Calculated properties

Task: estimate the r2SCAN meta-GGA result for a neutral Nb-on-Zr antisite in ZrNbC2 (R-3m) (28-atom cell, from the pure elements).
Answer: defect formation energy 0.91 eV

Task: estimate the PBE+D3(BJ) result for an isolated sheet of NbSbTe4 (#31) (2-layer).
Answer: cleavage energy 0.55 J/m²